Formula, Symmetry, Theory, Result
GaPt₈Sr₃, #160, r2SCAN, mean Bader basin volume (Sr) 16.4 Å³; mean Bader basin volume (Pt) 20.8 Å³; mean Bader basin volume (Ga) 17.3 Å³
AlAu₃Sr₄, #25, r2SCAN, wavelength (dip in reflectance) 420 nm; reflectance (dip in reflectance) 35 %
ZrRhSr₂O₆, #225, r2SCAN, permittivity at 633 nm (ε1) 4.7; permittivity at 633 nm (ε2) 0.28
Pt₉Ca₂Ba, #166, r2SCAN, absorption of a small sphere in water (400 to 700 nm) 16 μm²/μm³; absorption of a small sphere in water (700 to 1350 nm) 4.2 μm²/μm³
PuHgBr₆, #12, r2SCAN+rVV10 shifted to the HSE06 gap, refractive index at long wavelengths 2.21; electronic permittivity 4.88; refractive index at 589 nm 2.43; birefringence at long wavelengths 0.148; birefringence at 589 nm 0.252; onset of direct absorption at 1 per μm 1.78 eV
Ca₆Ba₅, #71, r2SCAN, nearest neighbours (Ca–Ca) 3.69 Å; nearest neighbours (Ba–Ca) 3.84 Å; nearest neighbours (Ba–Ba) 4.16 Å
Ga₁₆Ir₃La₄, #123, r2SCAN, permittivity at 633 nm (ε1) 0.41; permittivity at 633 nm (ε2) 27
WTiGe, #62, r2SCAN, field gradient Vzz (Ge) -5.32 ×10²¹ V/m²; field gradient's asymmetry (Ge) 0.38; quadrupole coupling size (Ge) 25.2 MHz; highest NQR line (Ge) 4.15 MHz
AgBiFe₂O₈, #1, r2SCAN+U, field gradient Vzz (Ag) 7.09 ×10²¹ V/m²; field gradient's asymmetry (Ag) 0.64; field gradient Vzz (Bi) -19.6 ×10²¹ V/m²; field gradient's asymmetry (Bi) 0.92; quadrupole coupling size (Bi) 200 MHz; highest NQR line (Bi) 30.9 MHz
In₅Hf₃, #65, r2SCAN, colour CIELAB (L*) 79; colour CIELAB (a*) -1; colour CIELAB (b*) -1; colour CIELAB (C*) 1
Zr3TiSb2, Immm, r2SCAN, "electrons per atom (filled shells, Sb 5p) 3.7; band centre from the Fermi level (filled shells, Sb 5p) -3.86 eV"
NiLaCaSi, #160, r2SCAN+rVV10, mean Bader basin volume (Ca) 21.9 Å³; mean Bader basin volume (La) 40.6 Å³; mean Bader basin volume (Ni) 20.6 Å³; mean Bader basin volume (Si) 24.3 Å³